Simulation summary

With mBEEF, we obtain for C16H28CuN2O2 (#15) (-2.25% isotropic strain within the (100) plane) a net spin moment of 0.02 μ_B/atom.
With OFR2, we obtain for Hg4Se3Te (R3m) (-2% biaxial strain in the (0001) plane) an energy difference ΔE with respect to the unstrained lattice of 6.162 meV per atom and a mean in-plane normal stress in the tension-positive convention of -1.541 GPa.
Calculations on MgV2Se4 (#12) with TM (remark: doubtful: it includes the strain energy of another functional's geometry) yield a formation energy per atom of -0.90 eV per atom.
Calculations on Ga6AlAs6Sb (#160) (+1.5% isotropic strain within the (11-20) plane) with r2SCAN yield a V/N of 24.1 Å^3/atom.
Calculations on HgGaC4N4S4 (#82) with vdW-DF-C09 yield a D(E) averaged from about 0.4 eV below to about 0.4 eV above EF of 0.196 states/eV per atom.
With PBEsol, we obtain for Ca2RhZnO6 (C2/m) a D(E) averaged from about 0.2 eV below to about 0.2 eV above EF of 0.414 states/eV per atom, a spin polarization ratio near the Fermi energy of -10.72 % and a largest local spin magnetic moment μ_spin of 1.209 μ_B.
With r²SCAN+D3(BJ), we obtain for W2MoSe6 (P-6m2) (+0.75% biaxial strain in the (0001) plane) a hole effective mass (harmonic mean over directions) of 0.868 mₑ, an energy difference ΔE with respect to the unstrained lattice of 1.579 meV per atom and a mean in-plane normal stress in the tension-positive convention of 1.679 GPa.
Calculations on full-Heusler TiFe2Ge (#225) with r2SCAN yield a Poisson's ratio νH in the Hill approximation of 0.239, a longitudinal wave velocity of the polycrystalline aggregate of 7.280 km s⁻¹, a shear sound speed (polycrystalline) of 4.265 km s⁻¹ and a Debye temperature from elastic wave velocities of 618.2 K.